First-principles data

Crystal, Symmetry, System, Method, Frequency below which heat is carried (50%) [cm-1], Frequency below which heat is carried (90%) [cm-1]
Ba2NbO6Rh, P63/mmc, at 300 K, r2SCAN, 61, 219
B4La2O9, P-1, at 600 K, r2SCAN, 64, 244
ErLaO3, Pnma, at 300 K, r2SCAN, 48, 262
hexagonal close-packed Ti, -, at 300 K, r2SCAN, 152, 216
1T-CCl2Gd2, P-3m1, at 600 K, r2SCAN+rVV10, 49, 166
BeCdGe2P4, I-4, at 600 K, r2SCAN, 47, 115
HgI2O2Pb2, C2/m, at 300 K, r2SCAN+rVV10, 36, 86
Al2BaS2Se2, Cccm, at 600 K, r2SCAN+rVV10, 42, 161
AsO4Ru, I41md, at 600 K, r2SCAN, 97, 282
hcp Ru, -, at 300 K, r2SCAN, 161, 216
MnO4Sn, Cmmm, at 600 K, r2SCAN+U, 117, 298
AsCa2MgP, Cmc21, at 300 K, r2SCAN, 58, 147
kiddcreekite (Cu6S8SnW), -, at 600 K, r2SCAN, 34, 60
Mg2FeO4, Cmmm, at 300 K, r2SCAN+U, 145, 349
GeIrTe, P21/c, at 600 K, r2SCAN, 63, 128
B2Cr2Ni, Immm, at 600 K, r2SCAN, 137, 244
Dy2CuB8O16, P21/c, at 600 K, r2SCAN, 83, 724
layered double perovskite CuLa2O6Sn, -, at 300 K, r2SCAN, 47, 216
NaCdSb, Pnma, at 300 K, r2SCAN+rVV10, 28, 76
double perovskite Ba2MgO6W, -, at 600 K, r2SCAN, 73, 327
BaS4Y2, Cmcm, at 600 K, r2SCAN+rVV10, 48, 154
FO3SeY, P21/c, at 300 K, r2SCAN, 57, 171
InNOZn, Pca21, at 600 K, r2SCAN, 59, 156
Ba3N4O9Si6, P3, at 600 K, r2SCAN, 53, 515